Computed values

Task: estimate the r2SCAN result for oxygen interstitial in melt-quenched amorphous InGaZnO4 (270 K/ps) (at a site where it rests at charge 0 as a peroxide ion, with O bonded to Zn at 2.00 Å, In at 2.07 Å, Ga at 2.30 Å, and O bonded to Ga at 1.95 Å, In at 2.31 Å, In at 2.56 Å) (remark: a learned potential made the glass; not checked against measurements, and a related check on crystals missed; the RPA puts such levels lower in energy; one site in one model; includes a lasting rearrangement of the glass).
Answer: (0/2-) transition level below the conduction band 0.93 eV

Task: estimate the r2SCAN result for Cl on O's site in amorphous In-Ga oxide (In:Ga = 1:1) (at an O site originally bonded to Ga at 1.85 Å, Ga at 1.88 Å, Ga at 2.04 Å) (remark: a learned potential made the glass; not checked against measurements; one site in one model; the ion has left its site, so it's more like an interstitial near a neutral vacancy; includes a lasting rearrangement of the glass).
Answer: (+/-) transition level below the conduction band -1.06 eV

Q: What does DD-PBE0 give for substitutional Cl at the O site in amorphous Ga2O3 (site: O, original bonds: O–Ga 1.86 Å, O–Ga 1.86 Å, O–Ga 1.89 Å) (remark: a learned potential made the glass; not checked against measurements; one site in one model; may include the glass's own relaxation; includes a lasting rearrangement of the glass)?
A: The (+/-) transition level below the conduction band is 0.50 eV.